First-principles data

With ωB97M-V//r2SCAN+rVV10, we obtain for the reaction N-H* + Hf(NO3)4 → N-Hf(NO3)3* + HNO3 at a full inhibitor layer of acetylacetone (enol) (bound by Hacac + NH2* → C5H7O2* + NH3; 3.4 per nm²) on a-Si₃N₄ with 4.3 NH₂/nm² and 4.3 NH/nm² (supercell area of 1.16 nm²) (remark: not checked against measurements; from a constrained structure, not a true saddle; its edge-sharing tetrahedra may be unusually reactive; one patch of a glass that a learned potential made; the slab has a lower form) a transition-state energy (relative to the separated reactants) of 3.36 eV, an activation barrier (from the adsorbed state) of 4.97 eV and a shift of the transition-state energy by the inhibitor (inhibited less uninhibited surface, each at its best site) of 4.15 eV.